Calculated properties

1. YNbO4 [Cmmm]: MACE-MPA-0 (machine-learned potential) lowest optical phonon at the zone centre (negative if imaginary) -211.2 cm⁻¹
2. Fe2RuOsP8 [C2/m, No. 12]: PBEsol+U volume 13.4 Å³ per atom
3. GaCuO2 [I-42d, No. 122]: r²SCAN energy of formation -1.33 eV per atom
4. Ga3Rh6Zr2Hf [Immm, No. 71]: GGA-PBEsol (remark: without LO-TO splitting) top optical phonon 226 cm⁻¹
5. TaMgN2 [R-3m, No. 166]: HISS (remark: without LO-TO splitting) top optical phonon 737 cm⁻¹
6. LiZn2GaCd [I-4m2]: r2SCAN+SOC density of states within about 0.2 eV of the Fermi level 0.401 states/eV per atom
7. ZnPd2Hf3 [P4mm, No. 99]: DFT-LDA density of states within about 0.2 eV of the Fermi level 0.811 states/eV per atom
8. CaTc2O8 [P-3m1]: r2SCAN+D3(BJ) lowest optical phonon at the zone centre (negative if imaginary) 66.14 cm⁻¹
9. Pd2CaP4 [I4/mmm, No. 139]: PET-MAD-S 1.6 (machine-learned potential) energy of formation -0.62 eV per atom
10. LaBiO2S [P3m1]: HSE calculated band gap 3.47 eV
11. ZrTiNi6 [Cmmm]: r2SCAN+rVV10 calculated band gap 0.00 eV
12. Ca2Na2PAs [P4mm, No. 99]: PET-OMat-S (machine-learned potential) (remark: without LO-TO splitting) top optical phonon 246 cm⁻¹
13. MoTa5 [P-3m1, No. 164]: SevenNet-0 (machine-learned potential) bulk modulus 204 GPa
14. Zn4MgS3Te2 [Cm, No. 8]: SevenNet-0 (machine-learned potential) bulk modulus 52 GPa
15. NbW3 [Cmcm, No. 63]: GGA-PBEsol elastic Debye temperature 374.1 K
16. AlIn4N5 [I-4m2, No. 119]: GFN1-xTB (tight binding) volume 16.2 Å³ per atom
17. GaInB2N4 [Amm2, No. 38], +2.4% uniaxial strain along [010]: HSE calculated band gap 3.12 eV
18. Ge3Bi2SeTe5 [R3m, No. 160]: rVV10 bulk modulus 32 GPa
19. PtF3 [R-3c, No. 167]: AM05 volume 14.4 Å³ per atom
20. BiBa [P-6m2, No. 187]: GGA-PBEsol lowest optical phonon at the zone centre (negative if imaginary) 56.63 cm⁻¹
21. CuAuSb [F-43m, No. 216]: MS-B86bl density of states within about 0.2 eV of the Fermi level 0.330 states/eV per atom, mean Fermi velocity 9.635 10⁵ m/s
22. InMoHfN [P-3m1, No. 164]: r2SCAN+D3(BJ)-ATM energy of formation -0.62 eV per atom
23. Ga2In3AsSb4 [R3m, No. 160]: GGA-PBEsol elastic constant C44 21.57 GPa, Poisson's ratio (Hill average) 0.288, Vickers hardness (empirical estimate) 3.554 GPa, longitudinal speed of sound in a polycrystal 3.747 km/s, transverse speed of sound in a polycrystal 2.046 km/s, elastic Debye temperature 216.5 K
24. SnGe [P3m1, No. 156], -0.75% biaxial strain in the (11-20) plane: GFN1-xTB (tight binding) (remark: without LO-TO splitting) top optical phonon 265 cm⁻¹